Simulation summary

crystal, system, functional, remark, quadrupole coupling C_Q of ¹⁷O [MHz]
amorphous In-Ga-O with In:Ga = 1:1, "O atom (bonded to 3 In and 1 Ga; to 2 In and 1 Ga without the defect; 2.92 Å from the defect) at an O vacancy with one H 3.7 Å away (charge -1; as H on metal; the missing O was bonded to 1 In and 2 Ga; the metals nearest to the vacant site are In at 1.5 Å, In at 2.0 Å, In at 2.4 Å, In at 3.3 Å and Ga at 3.3 Å)", HSE06 on r²SCAN geometries, "such values missed their lab check; a learned potential made the glass; it may ionize in a larger cell; metals trap two of the electrons, and in HSE06 such forms are almost never as stable as charge +1", 1.39
amorphous 5:1:6 indium-gallium-zinc oxide, "O atom (bonded to 1 In, 1 Ga and 1 Zn; 3.06 Å from the defect) at interstitial H (charge -1; as H on metal; nearest metals In at 1.8 Å, In at 1.9 Å, In at 2.8 Å, Ga at 3.1 Å and In at 3.5 Å)", LAK on r²SCAN geometries, such values missed their lab check; a learned potential made the glass; usually not the lowest form at this charge; includes a lasting rearrangement of the glass, 5.46